Relaxed structures from a DFT study of Ar on Pt's site at the 1/2⟨110⟩ 60° dislocation in Pt (Fm-3m)

They can include metastable forms and reference structures, such as a clean host or a free molecule. Learned potentials proposed many of the starting structures, and made any amorphous part.

The defect in the dipole's cell (ArPt629), relaxed in PBEsol with the first 420 atoms held:
630
Lattice="42.2779 0 -0.6929 1.1936 27.1104 0.6847 0 0 8.3149" pbc="T T T"
Pt 19.886 1.14 -0.294
Pt 40.86 10.074 -0.264
Pt 42.398 12.442 -0.335
Pt 14.929 1.365 -0.198
Pt 28.166 5.28 -0.194
Pt 23.306 5.441 -0.23
Pt 25.012 7.633 -0.173
Pt 39.349 7.726 -0.17
Pt 36.134 9.88 -0.16
Pt 41.211 3.319 -0.053
Pt 33.006 5.25 -0.098
Pt 37.839 5.403 -0.083
Pt 29.799 7.508 -0.136
Pt 34.577 7.553 -0.115
Pt 31.403 9.778 -0.118
Pt 26.667 9.852 -0.117
Pt 23.578 12.271 -0.046
Pt 20.491 14.74 0.061
Pt 22.11 16.962 0.119
Pt 6.497 8.136 0.16
Pt 19.104 19.406 0.208
Pt 20.867 21.591 0.25
Pt 3.283 10.302 0.276
Pt 22.611 23.738 0.27
Pt 1.832 7.935 0.397
Pt 19.376 26.111 0.375
Pt 3.902 3.552 0.641
Pt 0.425 5.613 0.55
Pt 2.385 1.282 0.67
Pt 5.384 5.79 0.67
Pt 7.409 1.505 0.841
Pt 22.359 1.022 1.047
Pt 17.409 1.259 1.143
Pt 24.053 3.176 1.091
Pt 12.444 1.446 1.191
Pt 19.124 3.394 1.151
Pt 9.064 3.68 1.159
Pt 30.59 5.237 1.244
Pt 25.738 5.352 1.16
Pt 20.866 5.542 1.173
Pt 15.929 5.752 1.247
Pt 27.405 7.556 1.227
Pt 22.625 7.728 1.214
Pt 41.734 7.829 1.162
Pt 38.498 9.97 1.181
Pt 14.135 3.605 1.255
Pt 35.419 5.313 1.308
Pt 40.266 5.507 1.277
Pt 10.762 5.854 1.346
Pt 32.19 7.507 1.269
Pt 36.963 7.631 1.253
Pt 17.899 7.949 1.26
Pt 13.284 8.148 1.343
Pt 29.034 9.793 1.27
Pt 33.769 9.811 1.255
Pt 24.306 9.941 1.27
Pt 19.616 10.17 1.302
Pt 25.925 12.167 1.324
Pt 42.171 1.156 1.377
Pt 8.763 8.133 1.436
Pt 14.958 10.408 1.369
Pt 21.236 12.392 1.36
Pt 16.558 12.638 1.411
Pt 22.828 14.614 1.423
Pt 2.049 26.11 1.411
Pt 7.009 26.345 1.436
Pt 10.299 10.499 1.458
Pt 11.866 12.784 1.473
Pt 18.149 14.861 1.467
Pt 13.451 15.044 1.499
Pt 8.742 15.061 1.545
Pt 19.773 17.083 1.526
Pt 15.062 17.283 1.539
Pt 10.327 17.362 1.539
Pt 7.154 19.589 1.536
Pt 3.893 21.74 1.505
Pt 8.726 21.892 1.52
Pt 5.439 24.047 1.453
Pt 5.625 10.413 1.583
Pt 7.17 12.741 1.56
Pt 4.032 14.919 1.631
Pt 5.595 17.263 1.58
Pt 21.477 19.298 1.577
Pt 2.381 19.417 1.591
Pt 16.719 19.502 1.596
Pt 11.931 19.631 1.558
Pt 13.566 21.857 1.617
Pt 10.327 24.161 1.561
Pt 4.186 8.041 1.68
Pt 0.937 10.184 1.742
Pt 2.468 12.557 1.679
Pt 18.426 21.693 1.653
Pt 20.14 23.853 1.695
Pt 15.229 24.049 1.711
Pt 21.849 25.993 1.715
Pt 11.971 26.372 1.709
Pt 16.908 26.219 1.792
Pt 2.878 5.714 1.933
Pt 1.406 3.435 2.005
Pt 4.893 1.414 2.082
Pt 6.46 3.672 2.175
Pt 42.398 12.442 2.437
Pt 19.886 1.14 2.478
Pt 9.943 1.492 2.474
Pt 21.594 3.28 2.498
Pt 23.306 5.441 2.541
Pt 40.859 10.074 2.507
Pt 14.929 1.365 2.573
Pt 16.637 3.508 2.587
Pt 28.166 5.28 2.577
Pt 18.411 5.65 2.59
Pt 8.079 5.824 2.644
Pt 29.799 7.508 2.636
Pt 25.012 7.633 2.599
Pt 39.349 7.726 2.602
Pt 20.252 7.835 2.617
Pt 36.134 9.88 2.612
Pt 41.211 3.319 2.719
Pt 11.615 3.668 2.662
Pt 33.006 5.25 2.674
Pt 37.839 5.403 2.688
Pt 13.394 5.828 2.683
Pt 34.577 7.553 2.657
Pt 15.576 8.061 2.684
Pt 31.403 9.778 2.654
Pt 26.667 9.852 2.654
Pt 21.955 10.049 2.667
Pt 17.285 10.295 2.717
Pt 23.578 12.271 2.726
Pt 11.017 8.177 2.773
Pt 12.629 10.482 2.798
Pt 18.898 12.518 2.77
Pt 14.214 12.732 2.826
Pt 20.491 14.74 2.833
Pt 2.986 23.939 2.84
Pt 4.534 26.236 2.789
Pt 6.497 8.136 2.932
Pt 7.97 10.47 2.898
Pt 9.519 12.784 2.899
Pt 15.803 14.967 2.87
Pt 11.096 15.078 2.904
Pt 22.11 16.962 2.891
Pt 17.423 17.193 2.923
Pt 7.96 17.331 2.938
Pt 12.695 17.344 2.923
Pt 4.767 19.512 2.939
Pt 9.541 19.634 2.925
Pt 6.312 21.83 2.886
Pt 11.142 21.902 2.95
Pt 7.883 24.131 2.87
Pt 9.486 26.403 2.935
Pt 3.283 10.302 3.048
Pt 4.817 12.664 3.001
Pt 6.387 15.004 2.968
Pt 3.231 17.173 3.01
Pt 19.104 19.406 2.98
Pt 14.325 19.58 2.967
Pt 20.867 21.591 3.021
Pt 15.994 21.783 3.035
Pt 22.611 23.738 3.042
Pt 12.779 24.121 3.044
Pt 1.679 14.814 3.077
Pt 17.681 23.958 3.103
Pt 19.376 26.111 3.147
Pt 1.832 7.935 3.169
Pt 14.443 26.308 3.173
Pt 0.425 5.613 3.322
Pt 2.385 1.282 3.441
Pt 3.902 3.552 3.412
Pt 5.385 5.79 3.442
Pt 7.409 1.505 3.613
Pt 22.359 1.022 3.818
Pt 17.409 1.259 3.915
Pt 24.053 3.176 3.863
Pt 19.124 3.394 3.923
Pt 9.064 3.68 3.931
Pt 25.738 5.352 3.931
Pt 20.866 5.543 3.944
Pt 41.734 7.829 3.933
Pt 12.444 1.446 3.963
Pt 14.135 3.605 4.027
Pt 30.59 5.237 4.016
Pt 40.266 5.507 4.048
Pt 15.929 5.752 4.018
Pt 32.19 7.507 4.04
Pt 27.405 7.556 3.998
Pt 36.963 7.631 4.025
Pt 22.625 7.728 3.986
Pt 17.9 7.949 4.032
Pt 29.034 9.793 4.042
Pt 33.769 9.811 4.026
Pt 24.306 9.941 4.042
Pt 38.498 9.97 3.953
Pt 42.171 1.156 4.149
Pt 35.419 5.313 4.079
Pt 10.763 5.854 4.118
Pt 13.284 8.148 4.114
Pt 19.616 10.17 4.074
Pt 14.958 10.408 4.14
Pt 25.925 12.167 4.095
Pt 21.236 12.392 4.132
Pt 8.763 8.133 4.208
Pt 10.299 10.499 4.23
Pt 16.558 12.638 4.183
Pt 11.866 12.784 4.245
Pt 22.828 14.614 4.195
Pt 18.149 14.861 4.239
Pt 5.439 24.047 4.225
Pt 2.049 26.11 4.182
Pt 7.009 26.345 4.208
Pt 7.17 12.741 4.331
Pt 13.451 15.044 4.271
Pt 8.742 15.061 4.316
Pt 19.773 17.083 4.298
Pt 15.062 17.283 4.311
Pt 10.327 17.362 4.311
Pt 21.477 19.298 4.349
Pt 7.153 19.589 4.308
Pt 11.931 19.631 4.33
Pt 3.893 21.74 4.277
Pt 8.726 21.892 4.292
Pt 10.327 24.161 4.332
Pt 5.625 10.413 4.355
Pt 2.468 12.557 4.45
Pt 4.032 14.919 4.403
Pt 5.595 17.263 4.352
Pt 2.381 19.417 4.362
Pt 16.719 19.502 4.367
Pt 18.426 21.693 4.425
Pt 13.566 21.857 4.389
Pt 4.186 8.041 4.452
Pt 0.937 10.184 4.514
Pt 20.14 23.853 4.467
Pt 15.229 24.049 4.482
Pt 21.849 25.992 4.487
Pt 11.971 26.372 4.48
Pt 16.908 26.219 4.564
Pt 2.878 5.714 4.705
Pt 1.406 3.435 4.777
Pt 4.894 1.414 4.854
Pt 6.46 3.672 4.947
Pt 19.886 1.14 5.25
Pt 9.943 1.492 5.246
Pt 42.398 12.442 5.208
Pt 14.929 1.365 5.345
Pt 21.594 3.28 5.27
Pt 28.166 5.28 5.349
Pt 23.306 5.441 5.313
Pt 40.859 10.074 5.279
Pt 16.638 3.508 5.359
Pt 11.615 3.668 5.433
Pt 33.006 5.25 5.445
Pt 18.412 5.65 5.362
Pt 8.079 5.824 5.416
Pt 29.799 7.508 5.408
Pt 25.012 7.633 5.37
Pt 34.577 7.553 5.428
Pt 39.349 7.726 5.373
Pt 20.252 7.835 5.389
Pt 31.403 9.778 5.425
Pt 26.667 9.852 5.426
Pt 36.134 9.88 5.384
Pt 21.955 10.049 5.439
Pt 41.211 3.319 5.491
Pt 37.839 5.403 5.46
Pt 13.394 5.828 5.455
Pt 15.576 8.061 5.456
Pt 11.017 8.177 5.545
Pt 17.285 10.295 5.489
Pt 23.578 12.271 5.498
Pt 18.898 12.518 5.542
Pt 12.629 10.482 5.569
Pt 14.214 12.732 5.597
Pt 20.491 14.74 5.604
Pt 15.803 14.967 5.641
Pt 2.986 23.939 5.612
Pt 7.883 24.131 5.642
Pt 4.534 26.236 5.56
Pt 6.497 8.136 5.703
Pt 7.97 10.47 5.67
Pt 9.519 12.784 5.67
Pt 6.387 15.004 5.739
Pt 11.096 15.078 5.675
Pt 22.11 16.962 5.663
Pt 17.423 17.193 5.695
Pt 7.96 17.331 5.71
Pt 12.695 17.344 5.695
Pt 4.767 19.512 5.711
Pt 9.541 19.634 5.697
Pt 14.325 19.58 5.739
Pt 6.312 21.83 5.658
Pt 11.142 21.902 5.722
Pt 9.486 26.403 5.706
Pt 3.283 10.302 5.819
Pt 4.817 12.664 5.772
Pt 1.679 14.814 5.848
Pt 3.231 17.173 5.782
Pt 19.104 19.406 5.751
Pt 20.867 21.591 5.793
Pt 15.994 21.783 5.807
Pt 22.61 23.738 5.813
Pt 12.779 24.121 5.815
Pt 1.832 7.935 5.94
Pt 17.68 23.958 5.875
Pt 19.376 26.111 5.919
Pt 14.443 26.308 5.944
Pt 0.425 5.613 6.093
Pt 2.385 1.282 6.213
Pt 3.902 3.552 6.184
Pt 5.385 5.79 6.213
Pt 7.409 1.505 6.384
Pt 22.359 1.022 6.59
Pt 24.053 3.176 6.634
Pt 17.409 1.259 6.687
Pt 12.444 1.446 6.735
Pt 19.124 3.394 6.695
Pt 9.064 3.68 6.702
Pt 25.738 5.352 6.703
Pt 20.866 5.543 6.716
Pt 41.734 7.829 6.705
Pt 38.498 9.97 6.725
Pt 14.135 3.605 6.798
Pt 30.59 5.237 6.788
Pt 40.266 5.507 6.82
Pt 15.929 5.752 6.79
Pt 32.19 7.507 6.812
Pt 27.405 7.556 6.77
Pt 36.963 7.631 6.797
Pt 22.625 7.728 6.758
Pt 17.9 7.949 6.803
Pt 29.034 9.793 6.814
Pt 33.769 9.811 6.798
Pt 24.306 9.941 6.814
Pt 19.616 10.17 6.846
Pt 42.171 1.156 6.921
Pt 35.419 5.313 6.851
Pt 10.762 5.854 6.889
Pt 13.284 8.148 6.886
Pt 14.958 10.408 6.912
Pt 25.925 12.167 6.867
Pt 21.236 12.392 6.904
Pt 8.763 8.133 6.98
Pt 10.299 10.499 7.002
Pt 16.558 12.638 6.954
Pt 11.866 12.784 7.017
Pt 22.828 14.614 6.966
Pt 18.149 14.861 7.011
Pt 13.451 15.044 7.042
Pt 3.893 21.74 7.048
Pt 5.439 24.047 6.996
Pt 2.049 26.11 6.954
Pt 7.009 26.345 6.979
Pt 5.625 10.413 7.126
Pt 7.17 12.741 7.103
Pt 8.742 15.061 7.088
Pt 19.773 17.083 7.07
Pt 5.595 17.263 7.123
Pt 15.062 17.283 7.083
Pt 10.327 17.362 7.083
Pt 21.477 19.298 7.12
Pt 2.381 19.417 7.134
Pt 16.719 19.502 7.139
Pt 7.153 19.589 7.08
Pt 11.931 19.631 7.101
Pt 8.726 21.892 7.063
Pt 10.327 24.161 7.104
Pt 4.186 8.041 7.224
Pt 2.468 12.557 7.222
Pt 4.032 14.919 7.174
Pt 18.426 21.693 7.196
Pt 13.566 21.857 7.16
Pt 20.14 23.853 7.239
Pt 0.937 10.184 7.286
Pt 15.229 24.049 7.254
Pt 21.849 25.992 7.259
Pt 16.908 26.219 7.336
Pt 11.971 26.372 7.252
Pt 1.406 3.435 7.549
Pt 2.878 5.714 7.477
Pt 4.893 1.414 7.625
Pt 6.46 3.672 7.718
Pt 9.943 1.492 8.018
Pt 21.594 3.28 8.042
Pt 16.637 3.508 8.131
Pt 18.411 5.65 8.134
Pt 11.615 3.668 8.205
Pt 8.079 5.824 8.187
Pt 13.393 5.828 8.227
Pt 20.252 7.835 8.16
Pt 15.576 8.061 8.227
Pt 21.955 10.049 8.211
Pt 11.017 8.177 8.317
Pt 17.285 10.295 8.261
Pt 12.629 10.482 8.341
Pt 18.898 12.518 8.314
Pt 4.533 26.236 8.332
Pt 7.97 10.47 8.442
Pt 14.214 12.732 8.369
Pt 9.519 12.784 8.442
Pt 15.803 14.967 8.413
Pt 11.096 15.078 8.447
Pt 6.312 21.83 8.429
Pt 2.986 23.939 8.384
Pt 7.883 24.131 8.414
Pt 4.817 12.664 8.544
Pt 6.387 15.004 8.511
Pt 17.423 17.193 8.467
Pt 7.96 17.331 8.482
Pt 12.695 17.344 8.467
Pt 4.767 19.512 8.483
Pt 9.541 19.634 8.468
Pt 14.325 19.58 8.511
Pt 11.142 21.902 8.493
Pt 9.485 26.403 8.478
Pt 1.679 14.814 8.62
Pt 3.231 17.173 8.554
Pt 15.994 21.783 8.578
Pt 17.68 23.958 8.647
Pt 12.779 24.121 8.587
Pt 14.443 26.308 8.716
Pt 24.82 0.924 -0.37
Pt 29.759 0.789 -0.276
Pt 26.501 3.096 -0.288
Pt 39.265 14.59 -0.265
Pt 37.701 12.221 -0.212
Pt 31.414 2.979 -0.123
Pt 28.275 12.096 -0.077
Pt 32.985 12.068 -0.122
Pt 29.857 14.354 -0.053
Pt 34.565 14.372 -0.146
Pt 34.724 0.791 0.008
Pt 39.688 1.037 0.013
Pt 36.291 3.096 -0.026
Pt 25.169 14.496 0.01
Pt 31.426 16.61 -0.046
Pt 32.992 18.877 -0.029
Pt 26.774 16.73 0.052
Pt 28.469 18.997 0.073
Pt 30.763 21.293 0.123
Pt 23.832 19.177 0.158
Pt 25.772 21.38 0.169
Pt 27.583 23.547 0.173
Pt 29.279 25.719 0.238
Pt 32.614 23.498 0.311
Pt 24.321 25.879 0.279
Pt 34.325 25.621 0.638
Pt 36.35 21.358 0.836
Pt 37.851 23.588 0.814
Pt 42.806 23.828 0.781
Pt 39.358 25.866 0.761
Pt 41.32 21.535 0.873
Pt 27.279 0.849 1.023
Pt 39.906 19.216 1.021
Pt 40.052 12.33 1.113
Pt 41.611 14.702 1.058
Pt 38.454 16.857 1.13
Pt 28.958 3.022 1.159
Pt 35.345 12.13 1.226
Pt 36.921 14.475 1.183
Pt 35.236 19.009 1.222
Pt 32.254 0.736 1.295
Pt 33.853 3.007 1.335
Pt 30.626 12.057 1.291
Pt 32.207 14.332 1.295
Pt 33.779 16.621 1.285
Pt 37.189 0.901 1.41
Pt 38.743 3.202 1.355
Pt 27.512 14.407 1.368
Pt 29.102 16.66 1.395
Pt 30.738 18.959 1.41
Pt 24.445 16.837 1.474
Pt 26.162 19.068 1.504
Pt 28.24 21.308 1.527
Pt 33.568 21.312 1.588
Pt 23.31 21.478 1.6
Pt 30.073 23.5 1.552
Pt 25.084 23.631 1.605
Pt 26.792 25.785 1.622
Pt 0.872 17.069 1.682
Pt 31.763 25.693 1.752
Pt 35.23 23.431 2.091
Pt 36.819 25.708 2.138
Pt 41.835 25.99 2.124
Pt 40.325 23.711 2.192
Pt 42.281 19.313 2.335
Pt 38.861 21.433 2.282
Pt 24.819 0.923 2.402
Pt 40.798 16.96 2.441
Pt 29.756 0.786 2.502
Pt 26.5 3.095 2.484
Pt 39.267 14.591 2.504
Pt 37.536 19.124 2.499
Pt 32.984 12.068 2.649
Pt 37.702 12.226 2.558
Pt 34.567 14.379 2.625
Pt 36.123 16.732 2.589
Pt 31.414 2.98 2.651
Pt 36.288 3.091 2.744
Pt 28.275 12.094 2.695
Pt 29.858 14.353 2.72
Pt 31.433 16.628 2.729
Pt 32.99 18.954 2.725
Pt 34.716 0.78 2.779
Pt 39.674 1.032 2.782
Pt 25.169 14.496 2.782
Pt 26.773 16.728 2.824
Pt 28.465 18.988 2.847
Pt 23.831 19.175 2.93
Pt 30.864 21.291 2.865
Pt 25.76 21.377 2.944
Pt 1.466 21.638 2.917
Pt 27.563 23.548 2.945
Pt 32.6 23.475 3.046
Pt 29.259 25.72 3.009
Pt 24.319 25.879 3.051
Pt 34.303 25.608 3.413
Pt 39.324 25.854 3.527
Pt 36.32 21.345 3.622
Pt 41.32 21.534 3.641
Pt 37.801 23.574 3.579
Pt 42.8 23.83 3.551
Pt 27.279 0.848 3.797
Pt 41.61 14.702 3.83
Pt 39.909 19.207 3.782
Pt 28.956 3.024 3.927
Pt 40.052 12.329 3.884
Pt 38.457 16.843 3.898
Pt 35.345 12.129 3.993
Pt 36.921 14.469 3.951
Pt 33.778 16.618 4.04
Pt 35.24 18.99 4.02
Pt 32.256 0.726 4.072
Pt 33.851 3.005 4.106
Pt 38.741 3.202 4.124
Pt 30.626 12.058 4.062
Pt 32.206 14.335 4.063
Pt 27.512 14.406 4.139
Pt 37.187 0.9 4.181
Pt 29.102 16.659 4.166
Pt 24.445 16.837 4.247
Pt 30.739 18.962 4.189
Pt 33.501 21.265 4.239
Pt 26.162 19.068 4.278
Pt 28.237 21.306 4.275
Pt 30.061 23.498 4.308
Pt 23.311 21.478 4.373
Pt 25.083 23.631 4.38
Pt 26.79 25.785 4.397
Pt 0.872 17.069 4.454
Pt 31.752 25.693 4.502
Pt 35.206 23.394 4.888
Pt 36.812 25.701 4.908
Pt 41.836 25.993 4.89
Pt 38.906 21.432 5.027
Pt 40.333 23.719 4.957
Pt 42.28 19.314 5.107
Pt 24.82 0.923 5.175
Pt 40.796 16.961 5.215
Pt 29.76 0.787 5.276
Pt 26.501 3.096 5.256
Pt 37.702 12.219 5.329
Pt 39.265 14.586 5.278
Pt 36.123 16.689 5.35
Pt 37.57 19.089 5.254
Pt 31.414 2.978 5.421
Pt 32.985 12.068 5.42
Pt 34.564 14.369 5.399
Pt 34.72 0.784 5.547
Pt 36.289 3.095 5.514
Pt 28.275 12.094 5.466
Pt 29.857 14.352 5.493
Pt 31.426 16.617 5.504
Pt 33.002 18.892 5.479
Pt 39.688 1.041 5.551
Pt 25.168 14.496 5.553
Pt 26.775 16.73 5.595
Pt 28.47 18.996 5.622
Pt 30.768 21.294 5.622
Pt 23.832 19.177 5.703
Pt 25.771 21.38 5.719
Pt 1.471 21.639 5.687
Pt 27.579 23.548 5.717
Pt 32.559 23.498 5.791
Pt 29.273 25.719 5.785
Pt 24.32 25.88 5.824
Pt 34.326 25.587 6.188
Pt 37.861 23.598 6.338
Pt 42.809 23.831 6.321
Pt 39.361 25.873 6.293
Pt 36.506 21.304 6.389
Pt 41.33 21.536 6.415
Pt 27.282 0.846 6.568
Pt 41.61 14.702 6.602
Pt 39.909 19.213 6.563
Pt 28.954 3.027 6.7
Pt 40.051 12.329 6.657
Pt 36.921 14.463 6.727
Pt 38.451 16.844 6.677
Pt 32.261 0.728 6.835
Pt 30.626 12.056 6.834
Pt 35.345 12.125 6.767
Pt 32.208 14.333 6.835
Pt 33.776 16.616 6.819
Pt 35.285 18.928 6.757
Pt 33.853 3.008 6.877
Pt 38.743 3.203 6.897
Pt 27.511 14.406 6.911
Pt 29.1 16.666 6.938
Pt 37.209 0.916 6.953
Pt 24.445 16.837 7.018
Pt 30.765 18.979 6.955
Pt 26.164 19.068 7.049
Pt 28.26 21.315 7.056
Ar 33.615 21.307 7.067
Pt 23.312 21.48 7.144
Pt 30.099 23.494 7.091
Pt 0.871 17.069 7.225
Pt 25.09 23.633 7.15
Pt 26.797 25.785 7.168
Pt 31.784 25.673 7.29
Pt 35.387 23.495 7.656
Pt 40.347 23.722 7.731
Pt 36.89 25.759 7.678
Pt 41.848 25.995 7.665
Pt 38.901 21.44 7.831
Pt 42.281 19.315 7.879
Pt 40.796 16.962 7.986
Pt 37.553 19.119 8.049
Pt 36.118 16.705 8.144
Pt 1.473 21.638 8.461
